compound & space group & theory & result & measured \\
\hline
CrHf$_2$ & P4/nmm & r2SCAN+rVV10 & D$_{calc}$ 11.09 g/cm³; cohesive energy E$_c$ 5.24 eV per atom; N(E$_F$) 0.838 per eV per atom & - \\
PdSe & R$\bar{3}$m & r2SCAN+rVV10 & D$_{calc}$ 7.96 g/cm³; cohesive energy E$_c$ 3.81 eV per atom; N(E$_F$) 0.537 per eV per atom & PdSe (P42/m): density = 7.8 g/cm³ \\
Ni2GeTe5 & R-3m & r2SCAN+rVV10 & D$_{calc}$ 7.14 g/cm³; E$_{compound}$ − E$_{competing}$ phases 17 meV/atom; cohesive energy E$_c$ 3.48 eV per atom; N(E$_F$) 0.43 per eV per atom & - \\
CdCu$_3$MnO$_6$Sb & C2 & r2SCAN+U & D$_{calc}$ 5.94 g/cm³; E$_{compound}$ − E$_{competing}$ phases 26 meV/atom & - \\
RuSiTi$_2$ & P31m & DFT-r2SCAN & D$_{calc}$ 6.33 g/cm³; E$_{compound}$ − E$_{competing}$ phases 29 meV/atom; cohesive energy E$_c$ 5.91 eV per atom; N(E$_F$) 0.33 per eV per atom & - \\
MnRh$_2$Sc$_2$Ti & P$\bar{3}$m1 & DFT-PBEsol & D$_{calc}$ 7.34 g/cm³; E$_{compound}$ − E$_{competing}$ phases 179 meV/atom; N(E$_F$) 0.70 per eV per atom & - \\
AlCr$_2$N$_4$Ti & P3m1 & DFT-r2SCAN & D$_{calc}$ 5.01 g/cm³; E$_{compound}$ − E$_{competing}$ phases 110 meV/atom; cohesive energy E$_c$ 5.52 eV per atom; N(E$_F$) 0.26 per eV per atom & - \\
Au$_2$O$_6$RuSc & Imma & r2SCAN+rVV10 & D$_{calc}$ 8.62 g/cm³; E$_{compound}$ − E$_{competing}$ phases 53 meV/atom; cohesive energy E$_c$ 4.94 eV per atom; N(E$_F$) 0.25 per eV per atom & - \\